C-doped Σ11 (113)[1-10] symmetric tilt grain boundary in fcc Rh, one impurity atom per 0.84 nm²; RPBE (remark: the same calculation in r2SCAN missed its lab check); min E_seg vs. interstitial solute in bulk Rh (E_seg < 0: segregation favored) -0.23 eV